bulk BP (F-43m) in which Ge substitutes for 3.12% of the B (N_Ge = 1.3×10²¹ cm⁻³), periodic charge-neutral doping, pristine r2SCAN lattice constants, SOC not included by LAK on r2SCAN geometries (remark: not checked against measurements) -> v_doped/v_undoped (band velocity at the Fermi surface, supercell folding corrected) 1.01, unfolded spectral weight at the Fermi level 81 %, proportion of the band's wavefunction weight on Ge sites at E = EF 6.3 %, projected weight of the undoped band on the atom to be replaced, at the Fermi surface 1.2 %
InGaZnO4 (R3m) with Y on 11.1% of the Ga sites (1.4×10²¹ cm⁻³), crystal with Ga and Zn in separate layers, periodic array of neutral dopants, at the undoped r2SCAN lattice, no spin-orbit coupling by TASK on r2SCAN geometries (remark: not checked against measurements) -> conduction band velocity normalized to the undoped band's at the level one electron per dopant would reach (corrected for the dopant array's band folding) 1, spectral weight retained by the unfolded CB at the energy that one electron per dopant would fill it to 94 %, Y character of the CB (at EF for 1 e⁻ per dopant) 1.0 %, replaced-atom character of the undoped conduction band at the energy corresponding to a filling of one electron per dopant 2.1 %
InAlP2 (P-4m2) with Zn on 3.12% of the In sites (3.4×10²⁰ cm⁻³), ordered alloy, periodic array of neutral dopants, at the undoped r2SCAN lattice, no spin-orbit coupling by DFT-r2SCAN (remark: not checked against measurements) -> v_doped/v_undoped (band velocity at the Fermi surface, supercell folding corrected) 0.98, unfolded spectral weight at the Fermi level 88 %, proportion of the band's wavefunction weight on Zn sites at E = EF 2.5 %, projected weight of the undoped band on the atom to be replaced, at the Fermi surface 0.5 %
GaAs:P (F-43m, N_P = 6.9×10²⁰ cm⁻³, 3.12% of As sites), periodic charge-neutral doping, pristine r2SCAN lattice constants, SOC not included by DFT-r2SCAN (remark: not checked against measurements) -> conduction band velocity normalized to the undoped band's at the level one electron per dopant would reach (corrected for the dopant array's band folding) 0.99, spectral weight retained by the unfolded CB at the energy that one electron per dopant would fill it to 100 %, P character of the CB (at EF for 1 e⁻ per dopant) 1.6 %, replaced-atom character of the undoped conduction band at the energy corresponding to a filling of one electron per dopant 1.2 %
InSb:P (F-43m, N_P = 4.5×10²⁰ cm⁻³, 3.12% of Sb sites), non-SOC calculation, ordered array of charge-neutral dopants, undoped r2SCAN+rVV10 cell parameters by HSE06 on r2SCAN geometries (remark: not checked against measurements) -> conduction band velocity normalized to the undoped band's at the level one electron per dopant would reach (corrected for the dopant array's band folding) 0.98, spectral weight retained by the unfolded CB at the energy that one electron per dopant would fill it to 98 %, P character of the CB (at EF for 1 e⁻ per dopant) 2.6 %, replaced-atom character of the undoped conduction band at the energy corresponding to a filling of one electron per dopant 1.5 %
3C-SiC:V (F-43m, [V] = 1.5×10²¹ cm⁻³, 3.12% of C sites), ordered neutral dopants, r2SCAN lattice parameters of the pristine host, site symmetry 3m, spin-orbit coupling neglected by TASK on r2SCAN geometries (remark: not checked against measurements) -> conduction band velocity normalized to the undoped band's at the level one electron per dopant would reach (corrected for the dopant array's band folding) 0.79, spectral weight retained by the unfolded CB at the energy that one electron per dopant would fill it to 60 %, V character of the CB (at EF for 1 e⁻ per dopant) 21 %, replaced-atom character of the undoped conduction band at the energy corresponding to a filling of one electron per dopant 0.9 %
GaAlAs2 in the P-4m2 structure with 6.25% substitution of Ga by Si (6.8×10²⁰ cm⁻³), long-range-ordered alloy, regularly spaced neutral dopants, constrained to the pristine r2SCAN cell, no SO coupling by DFT-r2SCAN (remark: not checked against measurements; the band is ill-defined at some k-points) -> v_doped/v_undoped (band velocity at the Fermi surface, supercell folding corrected) 0.97, unfolded spectral weight at the Fermi level 90 %, proportion of the band's wavefunction weight on Si sites at E = EF 7.3 %, projected weight of the undoped band on the atom to be replaced, at the Fermi surface 3.0 %
Se-doped SnO2 (P42/mnm, 4.17% of Sn sites substituted, 1.1×10²¹ cm⁻³), periodic charge-neutral doping, pristine r2SCAN lattice constants, SOC not included by LAK on r2SCAN geometries (remark: not checked against measurements) -> conduction band velocity normalized to the undoped band's at the level one electron per dopant would reach (corrected for the dopant array's band folding) 0.91, spectral weight retained by the unfolded CB at the energy that one electron per dopant would fill it to 86 %, Se character of the CB (at EF for 1 e⁻ per dopant) 2.7 %, replaced-atom character of the undoped conduction band at the energy corresponding to a filling of one electron per dopant 2.3 %
AlSb (F-43m) with Ge on 3.12% of the Al sites (5.4×10²⁰ cm⁻³), periodic array of neutral dopants, at the undoped r2SCAN+rVV10 lattice, no spin-orbit coupling by DFT-r2SCAN (remark: not checked against measurements) -> conduction band velocity normalized to the undoped band's at the level one electron per dopant would reach (corrected for the dopant array's band folding) 0.96, spectral weight retained by the unfolded CB at the energy that one electron per dopant would fill it to 79 %, Ge character of the CB (at EF for 1 e⁻ per dopant) 3.5 %, replaced-atom character of the undoped conduction band at the energy corresponding to a filling of one electron per dopant 1.4 %
rutile GeO2 (P42/mnm) doped with Nb on 2.08% of the Ge sites (7.5×10²⁰ cm⁻³), periodic charge-neutral doping, pristine r2SCAN lattice constants, SOC not included by DFT-r2SCAN (remark: not checked against measurements) -> conduction band velocity normalized to the undoped band's at the level one electron per dopant would reach (corrected for the dopant array's band folding) 0.98, spectral weight retained by the unfolded CB at the energy that one electron per dopant would fill it to 97 %, Nb character of the CB (at EF for 1 e⁻ per dopant) 0.2 %, replaced-atom character of the undoped conduction band at the energy corresponding to a filling of one electron per dopant 1.2 %
InGaZnO4 (R3m) with Sb on 6.25% of the Ga sites (7.7×10²⁰ cm⁻³), crystal with Ga and Zn in separate layers, periodic array of neutral dopants, at the undoped r2SCAN lattice, site symmetry 3m, no spin-orbit coupling by LAK on r2SCAN geometries (remark: not checked against measurements; another form is close in energy, and other methods may prefer it) -> conduction band velocity normalized to the undoped band's at the level one electron per dopant would reach (corrected for the dopant array's band folding) 0.90, spectral weight retained by the unfolded CB at the energy that one electron per dopant would fill it to 77 %, Sb character of the CB (at EF for 1 e⁻ per dopant) 4.0 %, replaced-atom character of the undoped conduction band at the energy corresponding to a filling of one electron per dopant 1.0 %
tin-doped GeO2 in the rutile (P42/mnm) structure (Sn on 4.17% of Ge sites, 1.5×10²¹ Sn atoms per cm³), periodic charge-neutral doping, pristine r2SCAN lattice constants, SOC not included by DFT-r2SCAN (remark: not checked against measurements) -> conduction band velocity normalized to the undoped band's at the level one electron per dopant would reach (corrected for the dopant array's band folding) 0.99, spectral weight retained by the unfolded CB at the energy that one electron per dopant would fill it to 99 %, Sn character of the CB (at EF for 1 e⁻ per dopant) 1.3 %, replaced-atom character of the undoped conduction band at the energy corresponding to a filling of one electron per dopant 2.3 %
diamond (Fd-3m) with 0.781% of the C atoms replaced by As (1.4×10²¹ cm⁻³), periodic charge-neutral doping, pristine r2SCAN lattice constants, SOC not included by LAK on r2SCAN geometries (remark: not checked against measurements) -> v_doped/v_undoped (band velocity at the Fermi surface, supercell folding corrected) 1, unfolded spectral weight at the Fermi level 85 %, proportion of the band's wavefunction weight on As sites at E = EF 8.1 %, projected weight of the undoped band on the atom to be replaced, at the Fermi surface 0.8 %
β-Ga2O3:Re (C2/m) with [Re] = 1.6×10²¹ cm⁻³ (4.17% of the Ga sites), charge-neutral periodic doping, site bonded to 6 oxygen atoms, cell fixed to the undoped r2SCAN lattice, dopant site symmetry m, no spin-orbit interaction by TASK on r2SCAN geometries (remark: not checked against measurements; dopant states pin the Fermi level, so the carrier count is an estimate) -> conduction band velocity normalized to the undoped band's at the level one electron per dopant would reach (corrected for the dopant array's band folding) 0.97, spectral weight retained by the unfolded CB at the energy that one electron per dopant would fill it to 96 %, Re character of the CB (at EF for 1 e⁻ per dopant) 1.6 %, replaced-atom character of the undoped conduction band at the energy corresponding to a filling of one electron per dopant 2.1 %
P-4m2 phase of GaAlAs2 in which beryllium substitutes for 12.5% of the gallium atoms (1.4×10²¹ dopants per cm³), long-range-ordered alloy, regularly spaced neutral dopants, constrained to the pristine r2SCAN cell, no SO coupling by TASK on r2SCAN geometries (remark: not checked against measurements) -> v_doped/v_undoped (band velocity at the Fermi surface, supercell folding corrected) 0.98, unfolded spectral weight at the Fermi level 97 %, proportion of the band's wavefunction weight on Be sites at E = EF 1.5 %, projected weight of the undoped band on the atom to be replaced, at the Fermi surface 1.8 %
2H-CdSe (P6₃mc) with I substituting for 2.78% of the Se, 4.9×10²⁰ cm⁻³, non-SOC calculation, ordered array of charge-neutral dopants, undoped r2SCAN+rVV10 cell parameters by LAK on r2SCAN geometries (remark: not checked against measurements) -> v_doped/v_undoped (band velocity at the Fermi surface, supercell folding corrected) 0.99, unfolded spectral weight at the Fermi level 99 %, proportion of the band's wavefunction weight on I sites at E = EF 1.2 %, projected weight of the undoped band on the atom to be replaced, at the Fermi surface 1.5 %
InGaZnO4 (R3m) with Zr on 4% of the Zn sites (4.9×10²⁰ cm⁻³), crystal with Ga and Zn in separate layers, periodic array of neutral dopants, at the undoped r2SCAN lattice, no spin-orbit coupling by TASK on r2SCAN geometries (remark: not checked against measurements) -> v_doped/v_undoped (band velocity at the Fermi surface, supercell folding corrected) 1.01, unfolded spectral weight at the Fermi level 97 %, proportion of the band's wavefunction weight on Zr sites at E = EF 0.2 %, projected weight of the undoped band on the atom to be replaced, at the Fermi surface 0.3 %
cubic SrTiO3 (Pm-3m) doped with La on 6.25% of the Sr sites (1.0×10²¹ cm⁻³), periodic charge-neutral doping, pristine r2SCAN lattice constants, SOC not included by TASK on r2SCAN geometries (remark: not checked against measurements; forms that distort the whole host were lower) -> v_doped/v_undoped (band velocity at the Fermi surface, supercell folding corrected) 0.98, unfolded spectral weight at the Fermi level 99 %, proportion of the band's wavefunction weight on La sites at E = EF 0.3 %, projected weight of the undoped band on the atom to be replaced, at the Fermi surface 0.1 %
InAs (F-43m) with N on 6.25% of the As sites (1.1×10²¹ cm⁻³), periodic array of neutral dopants, at the undoped r2SCAN+rVV10 lattice, no spin-orbit coupling by DFT-r2SCAN (remark: not checked against measurements; the doped cell is a semimetal) -> conduction band velocity normalized to the undoped band's at the level one electron per dopant would reach (corrected for the dopant array's band folding) 0.99, spectral weight retained by the unfolded CB at the energy that one electron per dopant would fill it to 60 %, N character of the CB (at EF for 1 e⁻ per dopant) 7.3 %, replaced-atom character of the undoped conduction band at the energy corresponding to a filling of one electron per dopant 3.2 %
Ga_Zn-doped MgZnO2 (Pmc21) at 12.5% site fraction, 2.6×10²¹ Ga/cm³, long-range-ordered alloy, regularly spaced neutral dopants, constrained to the pristine r2SCAN cell, no SO coupling by LAK on r2SCAN geometries (remark: not checked against measurements) -> v_doped/v_undoped (band velocity at the Fermi surface, supercell folding corrected) 1, unfolded spectral weight at the Fermi level 97 %, proportion of the band's wavefunction weight on Ga sites at E = EF 7.5 %, projected weight of the undoped band on the atom to be replaced, at the Fermi surface 4.0 %
anatase TiO2 (I41/amd) with W/(W+Ti) = 3.12% (9.1×10²⁰ cm⁻³), periodic charge-neutral doping, pristine r2SCAN lattice constants, SOC not included by LAK on r2SCAN geometries (remark: not checked against measurements; the band is ill-defined at some k-points) -> v_doped/v_undoped (band velocity at the Fermi surface, supercell folding corrected) 1, unfolded spectral weight at the Fermi level 96 %, proportion of the band's wavefunction weight on W sites at E = EF 5.8 %, projected weight of the undoped band on the atom to be replaced, at the Fermi surface 3.0 %
Cd-doped Ge (Fd-3m, 6.8×10²⁰ cm⁻³, 1.56 at.% substitutional Cd), neutral dopants in a periodic supercell, undoped r2SCAN lattice parameters, without SOC, CBM taken at L by HSE06 on r2SCAN geometries (remark: not checked against measurements; the band is ill-defined at some k-points; the mass is rough, as the band is strongly mixed) -> v_doped/v_undoped (band velocity at the Fermi surface, supercell folding corrected) 0.96
InGaZnO4 (R3m) containing 1.4×10²¹ cm⁻³ of Mn_Zn defects (11.1% of Zn sites), layered Ga/Zn ordering, periodically repeated neutral impurities, r2SCAN lattice of the pure host crystal, spin-orbit coupling not included by DFT-r2SCAN (remark: not checked against measurements) -> conduction band velocity normalized to the undoped band's at the level one electron per dopant would reach (corrected for the dopant array's band folding) 0.99, spectral weight retained by the unfolded CB at the energy that one electron per dopant would fill it to 99 %, Mn character of the CB (at EF for 1 e⁻ per dopant) 0.8 %, replaced-atom character of the undoped conduction band at the energy corresponding to a filling of one electron per dopant 0.8 %
Si3Ge in the P-4m2 structure with 6.25% substitution of Ge by Mn (7.5×10²⁰ cm⁻³), long-range-ordered alloy, regularly spaced neutral dopants, constrained to the pristine r2SCAN cell, no SO coupling by DFT-r2SCAN (remark: not checked against measurements) -> conduction band velocity normalized to the undoped band's at the level one electron per dopant would reach (corrected for the dopant array's band folding) 0.92, spectral weight retained by the unfolded CB at the energy that one electron per dopant would fill it to 81 %, Mn character of the CB (at EF for 1 e⁻ per dopant) 18 %, replaced-atom character of the undoped conduction band at the energy corresponding to a filling of one electron per dopant 1.7 %